PBEsol on HSE06 geometries gives a nearest-neighbor $\mathrm{Al_{Si}}$–$\mathrm{Mg_{Si}}$ pair in β-N$_4$Si$_3$ (charge 0, spin 1/2, about C1 symmetry, nucleus: N with 3 Si at 1.72 to 1.73 Å, 2.74 Å from the atom with the most spin) an isotropic ¹⁴N hyperfine coupling a of 0.55 MHz, an axial ¹⁴N hyperfine coupling b (A∥ = a + 2b) of 1.76 MHz, a quadrupole coupling eQVzz/h of ¹⁴N of -1.98 MHz and a net spin on the atom (in its Voronoi cell) of 0.033 electrons. HSE06 gives Re on Ga's site in wurtzite GaN (P63mc) (charge +2, spin 1, about C3v symmetry, nucleus: N with 1 Re at 1.94 Å and 3 Ga at 2.03 Å, 1.94 Å from the atom with the most spin) an isotropic ¹⁴N hyperfine coupling a of -1.22 MHz, an axial ¹⁴N hyperfine coupling b (A∥ = a + 2b) of -1.73 MHz, a quadrupole coupling eQVzz/h of ¹⁴N of 0.61 MHz, a field-gradient asymmetry η of 0.00, a net spin on the atom (in its Voronoi cell) of 0.109 electrons and a net p spin on the atom (in its PAW sphere) of 0.046 electrons. DD-PBE0 on HSE06 geometries predicts that a nearest-neighbor $\mathrm{B_{Al}}$–$\mathrm{Mg_{Al}}$ pair in AlN (charge 0, spin 1/2, about Cs symmetry, nucleus: N with 1 B at 1.47 Å, 2 Al at 1.90 to 1.91 Å and 1 Mg at 2.12 Å, 3.26 Å from the atom with the most spin) has an isotropic ¹⁴N hyperfine coupling a of 1.97 MHz, an axial ¹⁴N hyperfine coupling b (A∥ = a + 2b) of 1.39 MHz and a net spin on the atom (in its Voronoi cell) of 0.024 electrons. HSE06 gives a nearest-neighbor $\mathrm{H_{i}}$–$\mathrm{H_{i}}$ pair in cubic BN (No. 216) (charge +1, spin 1/2, about C3v symmetry, nucleus: N with 4 B at 1.56 to 1.61 Å and 1 H at 1.68 Å, 1.68 Å from the atom with the most spin, mean of 3 alike) (remark: this charge is never the stable one) an isotropic ¹⁴N hyperfine coupling a of 15.6 MHz, an axial ¹⁴N hyperfine coupling b (A∥ = a + 2b) of 3.91 MHz, a quadrupole coupling eQVzz/h of ¹⁴N of -0.59 MHz, a field-gradient asymmetry η of 0.28, a net spin on the atom (in its Voronoi cell) of 0.063 electrons and a net s spin on the atom (in its PAW sphere) of 0.006 electrons. r2SCAN on HSE06 geometries gives a nearest-neighbor $\mathrm{Al_{Si}}$–$\mathrm{P_{Si}}$ pair in sinoite (N$_2$OSi$_2$) (charge -1, spin 1/2, about C1 symmetry, nucleus: N with 1 P at 1.71 Å and 2 Si at 1.73 to 1.74 Å, 1.71 Å from the atom with the most spin) (remark: this charge is never the stable one; in a test radical the isotropic part was over 25% off the all-electron value) an isotropic ¹⁴N hyperfine coupling a of 16.4 MHz and an axial ¹⁴N hyperfine coupling b (A∥ = a + 2b) of 1.36 MHz.